Computed values

Compound; Symmetry; System; Theory; Remark; Result
Zr4AlPN2; No. 187; -; DFT (r2SCAN); -; "nearest-neighbour Zr–N distance 2.28 Å; nearest-neighbour Zr–P distance 2.63 Å; nearest-neighbour Zr–Al distance 3.00 Å"
Pb2V3O9; No. 9; -; r²SCAN+U; -; energy separation to the next valence band of the same spin 0.00 eV
RbLiMgPo2; I-4m2; -; r²SCAN shifted to the HSE06 gap + spin-orbit coupling; -; "calculated excess of the optical onset over the energy gap 0.10 eV; direct absorption onset at α = 10 μm⁻¹ 2.83 eV; absorption coefficient at 589 nm from direct transitions 4.6 per μm; ideal PCE at 0.5 μm absorber thickness (direct transitions only) 28.9 %"
Sr4YIn5; No. 123; -; DFT (r2SCAN); -; "reflectance at a wavelength of 450 nm 62 %; reflectance at a wavelength of 550 nm 58 %; reflectance at a wavelength of 633 nm 61 %; reflectance at a wavelength of 650 nm 61 %"
tau-boride Tm2Ni21B6; -; -; DFT (r2SCAN); metallic, and in good metals electrons carry most of the heat; "K/μ 2.55; longitudinal speed of sound 6.04 km/s; transverse elastic wave velocity vt 3.06 km/s; mean sound velocity vm 3.43 km/s; T_Debye 473 K; minimum lattice thermal conductivity κ_min 1.4 W/(m K)"
AgPdTe2; No. 51; -; DFT (r2SCAN); -; "width of the hyperbolic frequency range 0.00 eV; average interband ε₂ between 800 and 2500 nm 43"
MgTaPt6; No. 123; -; DFT (r2SCAN); -; "C11 342 GPa; C12 185 GPa; C13 188 GPa; C33 334 GPa; C44 128 GPa; C66 128 GPa"
La3Ag2Zn2Si4; No. 71; -; DFT (r2SCAN); -; average interband ε₂ between 800 and 2500 nm 24
CsKCdH4; No. 63; -; hybrid DFT (HSE06); -; calculated bandgap 3.75 eV
ScTiZn2; No. 123; -; DFT (r2SCAN); -; bulk resistivity times mean free path along the axis where the product is largest 27.4 ×10⁻¹⁶ Ω m²
Sr(AsF6)(BF4); No. 62; -; DFT (r2SCAN); -; mass density 3.40 g cm⁻³
(C4H4N2)(C2I2F4); No. 2; -; r²SCAN+rVV10; -; "C 2p PDOS per atom integrated over occupied states 2.4; normalized first moment of the occupied C 2p projected density of states about the VBM -5.68 eV; H 1s PDOS per atom integrated over occupied states 0.7; normalized first moment of the occupied H 1s projected density of states about the VBM -5.95 eV; N 2p PDOS per atom integrated over occupied states 3.6; normalized first moment of the occupied N 2p projected density of states about the VBM -3.91 eV"
SrPtGa2; No. 63; -; DFT (r2SCAN); -; DOS(EF) (with SOC) 0.47 per eV per atom
Ti5NbAl6; No. 71; -; DFT (r2SCAN); -; on-site magnetic moment m_Nb 0.22 Bohr magnetons
Ag5Cl8; No. 12; -; r²SCAN+rVV10; -; "average volume of silver atoms by Bader partitioning 17.4 Å^3; average volume of chlorine atoms by Bader partitioning 26.9 Å^3"
BaPt4Sn2; No. 140; -; DFT (r2SCAN); -; N(EF) 0.43 per eV per atom
Os2OCl8; C2/m; -; r²SCAN+rVV10; -; "electron DOS effective mass 7.8 m0; effective DOS Nc (T = 300 K) 5.5e+20 cm^-3; energy of the next same-spin conduction band above the lowest conduction band 0.04 eV; hole eff. mass 4.6 m0; hole density-of-states effective mass 4.3 m0; hole effective density of states (Nv) at room temperature 2.2e+20 cm^-3"
CaFeIrSi2; No. 119; 193Ir Mössbauer resonance; DFT (r2SCAN); -; isomer shift at Ir nuclei with respect to a metallic Ir absorber 0.40 mm/s
ordered SrSn0.5Ge1.5; No. 62; -; DFT (r2SCAN); -; average volume per atom 27.3 Å3/atom
LaZnGeF; P4/nmm; -; DFT (r2SCAN); -; "Re(ε) at 633 nm 19; ε″(633 nm) 11"
Ag2NiRhF8; No. 10; -; DFT (r2SCAN); -; site-averaged Ni spin moment (incl. induced contributions) 1 Bohr magnetons
Nb3AlB8; No. 191; -; DFT (r2SCAN); -; "C11 582 GPa; C12 53.2 GPa; C13 163 GPa; C33 382 GPa; C44 124 GPa"
CaAgGa4; No. 63; -; DFT (r2SCAN); -; "Ag 4d PDOS per atom integrated over occupied states 9.7; centre of gravity of the occupied Ag 4d states with respect to the Fermi energy -5.85 eV; Ga 4s PDOS per atom integrated over occupied states 1.3; centre of gravity of the occupied Ga 4s states with respect to the Fermi energy -6.09 eV; Ga 4p PDOS per atom integrated over occupied states 2.2; centre of gravity of the occupied Ga 4p states with respect to the Fermi energy -3.40 eV"
NpI2Cl5; No. 2; -; r²SCAN+rVV10 shifted to the HSE06 gap; -; "refractive index extrapolated to infinite wavelength 2.74; ion-clamped dielectric constant 7.50; 589 nm refractive index 1.96; zero-frequency electronic birefringence Δn(0) 1.545; double refraction for 589 nm light 1.521; direct absorption onset at α = 1 μm⁻¹ 0.86 eV"